First-principles data

When TaW₂Mo (0 1 1) in #71 (top layer Mo, then W and, on the other side, top layer W, then Ta) is calculated with r²SCAN, the mean surface energy γ is 3.76 J m⁻² and the average tensile surface stress (τ_11 + τ_22)/2 is 2.8 N/m.
As measured, BaGe4O9 (hexagonal) has a density of 5.09 g/cm³. When barium tetragermanate (BaGe₄O₉) in #150 is calculated with r²SCAN, the energy above the hull (EAH) is 0.0 meV atom⁻¹, the cohesive energy of the solid is 5.18 eV/atom and the ρ_calc is 5.10 g cm⁻³.
We ran r²SCAN on a random alloy of Y1.5Bi0.5Ir2O7 in Fd-3m and found that its mean nearest-neighbour Y–O distance is 2.38 Å and its mean nearest-neighbour Bi–O distance is 2.44 Å.
When Al on Sn's site in MgHgSn2P4 in I-4 (site 2b at 0 0 0.5, in the growth that favours it most) is calculated with r2SCAN+rVV10 with HSE06 band edges, the ΔE_f(q = +1) with the Fermi energy at the VBM is 1.78 eV, the ΔE_f(q = 0) with the Fermi energy at the VBM is 1.20 eV and the ΔE_f(q = -1) with the Fermi energy at the VBM is 1.23 eV.